First-principles data

initially uncovered monoclinic-phase HfO$_2$ ($\bar{1}$11) facet following adsorption of 5.3 HCl per square nanometre, removal of one surface atom as HfCl4(g), 1.31 nm² supercell by HSE06//r2SCAN+rVV10 (remark: not checked against measurements; a rebuilt layer, which a real surface needn't reach; an upper bound) => energy of removal at the most favourable site found, using surface ligands where any are needed 4.22 eV
bare Ru(0001), reaction [C4H7O2]* + Ru(EtCp)2 → EtCp* + [C4H7O2]Ru(EtCp)* (Ru(EtCp)2 = bis(ethylcyclopentadienyl)ruthenium) at a full inhibitor layer of butanoic acid (bound by nPrCOOH → C4H7O2* + ½ H2; 6.3 per nm²), 1.57 nm² cell by rev-vdW-DF2//r2SCAN+rVV10 (remark: not checked against measurements; a structure isn't fully relaxed; a surface atom is drawn up, over an unknown barrier; from a constrained structure, not a true saddle; its electronic state is in doubt) => apparent activation energy relative to the separated reactants 11.12 eV, transition-state energy relative to the adsorbed state 11.61 eV